DFT results

Within r²SCAN on HSE06 geometries, C in an interstitial position complexed with N in an interstitial position in diamond cubic Si (charge 0, spin 1/2, about Cs symmetry, nucleus: Si with 4 Si at 2.32 to 2.36 Å, 3.36 Å from the atom with the most spin, mean of 2 alike) (remark: the isotropic part lacks core polarization) is found to have an isotropic ²⁹Si hyperfine coupling a of -55.9 MHz and an axial ²⁹Si hyperfine coupling b (A∥ = a + 2b) of -5.08 MHz. A substitutional Al impurity at the Si site in β-Si<sub>3</sub>N<sub>4</sub> (charge 0, spin 1/2, about Cs symmetry, nucleus: Si with 4 N at 1.69 to 1.76 Å, 3.45 Å from the atom with the most spin, mean of 2 alike) was studied in DD-PBE0 on HSE06 geometries (remark: the isotropic part lacks core polarization), where its isotropic ²⁹Si hyperfine coupling a equals 4.72 MHz and its axial ²⁹Si hyperfine coupling b (A∥ = a + 2b) equals -0.41 MHz. Fe on Si's site in 4H-SiC (P63mc) (4H polytype, charge -2, spin 2, on the hexagonal site of Si, about Cs symmetry, nucleus: Si with 4 C at 1.82 to 1.91 Å, 3.07 Å from the atom with the most spin, mean of 2 alike, the lower in isotropic coupling's size of 2 such) was studied in HSE06 (remark: sensitive to the k-mesh; the isotropic part lacks core polarization), where its isotropic ²⁹Si hyperfine coupling a equals -2.65 MHz and its axial ²⁹Si hyperfine coupling b (A∥ = a + 2b) equals -0.47 MHz.